Simulation summary

According to scalar-relativistic r2SCAN, an isolated pair of neutral Sc and Ba atoms (lowest electronic state found, relative to the separate atoms) (remark: not checked against measurements) has a pair interaction energy at an interatomic distance of 2 Å of 3.333 eV, a pair interaction energy at an interatomic distance of 2.2 Å of 1.097 eV, a pair interaction energy at an interatomic distance of 2.4 Å of -0.059 eV and a pair interaction energy at an interatomic distance of 2.6 Å of -0.618 eV.

According to scalar-relativistic CCSD(T), an isolated pair of neutral Y atoms (lowest electronic state found, relative to the separate atoms) (remark: not checked against measurements) has a pair interaction energy at an interatomic distance of 1.6 Å of 18.98 eV, a pair interaction energy at an interatomic distance of 1.8 Å of 8.144 eV, a pair interaction energy at an interatomic distance of 2 Å of 2.881 eV, a pair interaction energy at an interatomic distance of 2.2 Å of 0.662 eV, a pair interaction energy at an interatomic distance of 2.4 Å of -0.175 eV and a pair interaction energy at an interatomic distance of 2.6 Å of -0.645 eV.

At the scalar-relativistic CCSD(T) level, an isolated O⁰–Ni⁰ atom pair (lowest electronic state found, relative to the separated-atom limit) (remark: not checked against measurements) shows a pair interaction energy at an interatomic distance of 0.4 Å of 882.8 eV, a pair interaction energy at an interatomic distance of 0.45 Å of 609.7 eV, a pair interaction energy at an interatomic distance of 0.5 Å of 427.0 eV, a pair interaction energy at an interatomic distance of 0.6 Å of 220.8 eV, a pair interaction energy at an interatomic distance of 0.7 Å of 122.0 eV and a pair interaction energy at an interatomic distance of 0.8 Å of 70.17 eV.

According to scalar-relativistic PBE0, an isolated Al⁰–Rh⁰ atom pair (lowest electronic state found, relative to the separated-atom limit) (remark: not checked against measurements) has a pair interaction energy at an interatomic distance of 1.8 Å of -1.410 eV and a pair interaction energy at an interatomic distance of 2 Å of -2.601 eV.

At the scalar-relativistic Hartree-Fock level, an isolated Ca⁰–Te⁰ atom pair (lowest electronic state found, relative to the separated-atom limit) (remark: not checked against measurements) shows a pair interaction energy at an interatomic distance of 2 Å of 4.845 eV, a pair interaction energy at an interatomic distance of 2.2 Å of 1.389 eV and a pair interaction energy at an interatomic distance of 2.4 Å of -0.277 eV.

At the scalar-relativistic LDA level, an isolated C⁰–Ru⁰ atom pair (lowest electronic state found, relative to the separated-atom limit) (remark: not checked against measurements) shows a pair interaction energy at an interatomic distance of 0.15 Å of 8704.1 eV, a pair interaction energy at an interatomic distance of 0.2 Å of 5127.0 eV, a pair interaction energy at an interatomic distance of 0.25 Å of 3257.9 eV, a pair interaction energy at an interatomic distance of 0.3 Å of 2137.8 eV, a pair interaction energy at an interatomic distance of 0.35 Å of 1448.9 eV and a pair interaction energy at an interatomic distance of 0.4 Å of 1014.4 eV.

According to scalar-relativistic ωB97M-V, an isolated Co⁰–W⁰ atom pair (lowest electronic state found, relative to the separated-atom limit) (remark: not checked against measurements; lacks spin-orbit coupling, which matters here) has a pair interaction energy at an interatomic distance of 1 Å of 129.5 eV, a pair interaction energy at an interatomic distance of 1.1 Å of 75.74 eV, a pair interaction energy at an interatomic distance of 1.2 Å of 43.72 eV, a pair interaction energy at an interatomic distance of 1.3 Å of 24.69 eV, a pair interaction energy at an interatomic distance of 1.4 Å of 13.57 eV and a pair interaction energy at an interatomic distance of 1.5 Å of 7.193 eV.

At the scalar-relativistic LDA level, an isolated Cd⁰–La⁰ atom pair (lowest electronic state found, relative to the separated-atom limit) (remark: not checked against measurements) shows a pair interaction energy at an interatomic distance of 0.35 Å of 9711.3 eV, a pair interaction energy at an interatomic distance of 0.4 Å of 6773.9 eV, a pair interaction energy at an interatomic distance of 0.45 Å of 4858.1 eV, a pair interaction energy at an interatomic distance of 0.5 Å of 3568.7 eV, a pair interaction energy at an interatomic distance of 0.6 Å of 1971.4 eV and a pair interaction energy at an interatomic distance of 0.7 Å of 1152.4 eV.